DFT results

RbKBi2O4 [C2]
functional: r2SCAN with spin-orbit coupling
r2SCAN+SOC band gap: 2.24 eV

nickel(II) metavanadate (NiV2O6) [C2/c, no. 15]
functional: the filling of voids (a learned potential's choice of filling)
lithium atoms accommodated per host formula unit: 1

defect chalcopyrite magnesium gallium selenide
functional: r2SCAN+rVV10
volumetric mass density: 4.54 g cm⁻³
energy relative to the most stable decomposition products: -8 meV/atom
cohesive energy Ec: 3.59 eV/atom

Cs2IBr [R-3m, no. 166]
functional: HSE06
volume: 55.0 Å³/atom

KZnNiF7 [Imma, no. 74]
functional: r2SCAN
net magnetization: 0.00 μB per atom

NbSBr [R3m, no. 160]
functional: r2SCAN+rVV10
E_form: -1.25 eV/atom

Pu5Ru3 [I4/mcm, no. 140]
functional: PBE
volumetric mass density: 14.75 g cm⁻³
energy relative to the most stable decomposition products: 26 meV/atom
cohesive energy Ec: 4.73 eV/atom
N(EF): 3.20 per eV per atom
measured: density = 14.8 g/cm³ (W5Si3 type)

Na2Cu2Mn2Cl11 [P-1, no. 2]
functional: r2SCAN+U
volumetric mass density: 2.83 g cm⁻³
energy relative to the most stable decomposition products: 53 meV/atom
N(EF): 0.30 per eV per atom